Computed values

Formula & Symmetry & Case & Method & Remark & Result \\
\hline
SrSnP & #129 & neutral phosphorus vacancy defect, 24-atom cell, from the pure elements & GGA-PBE & doubtful: it includes the strain energy of another functional's geometry & E$_f$ 0.92 eV \\
In2Ga2AlSb5 & R3m & - & r²SCAN & - & volume per atom 31.5 Å³ per atom \\
YAuZn$_4$(11$\bar{2}$0) surface & #191 & 8.8 Å film & GGA-PBEsol & doubtful & density of states within about 0.2 eV of the Fermi energy 0.582 states/eV per atom \\
TiMoC & P3m1 & (11-20) surface, 7.5 Å film & GGA-PBE & - & density of states within about 0.2 eV of the Fermi energy 0.797 states/eV per atom \\
W2MoSi6 & Fmmm & (100) surface, 4.5 Å film & WC & - & E$_{vac}$ − E$_F$ 4.49 eV \\
AlP & - & sheet & PET-OMat-S+D3(BJ) (machine-learned potential) & - & average in-plane Young's modulus of the sheet 55.15 N/m \\
TiNbGe$_4$(010) surface & #38 & 5.6 Å film & r²SCAN & - & E$_{vac}$ − E$_F$ 4.56 eV \\
HfSn2 & P6222 & (0001) surface, 10.1 Å film & r²SCAN & doubtful & density of states within about 0.2 eV of the Fermi energy 0.501 states/eV per atom \\
PbSiGe$_2$ & #31 & bismuth on the lead site, 25% Bi & GGA-PBE & - & unit cell dimension a 4.217 Å; unit-cell parameter b 8.606 Å; lattice parameter c 6.015 Å; mean distance between the dopant and its 4 nearest neighbours 2.819 Å; relative change in mean atomic volume 1.004 % \\
SnSb2Te4 & - & neutral Te vacancy (6-fold site) in a sheet, 28-atom cell, from the pure elements & PBE+D3 & doubtful: it includes the strain energy of another functional's geometry & E$_f$ 2.02 eV \\
α-Si$_3$N$_4$ & #159 & boron on the silicon site (site 2 of 2), 1 in 12 & SCAN & doubtful: it includes the strain energy of another functional's geometry & substitution energy 3.00 eV \\
HfZrSiGeO$_8$ & #82 & - & r²SCAN & - & direction-averaged hole mass m$_h$ (harmonic mean) 1.522 m₀; ΔH$_{mix}$ relative to HfZrGe$_2$O$_8$ (I$\bar{4}$) and HfZrSi$_2$O$_8$ (I$\bar{4}$) 4.806 meV per atom \\